Ta2Cr3B4 in P21/c by DFT-r2SCAN -> calculated bandgap 0.0 eV
FeGa in Pmna by DFT-r2SCAN -> elastic shear modulus 55 GPa, Young's modulus E 145 GPa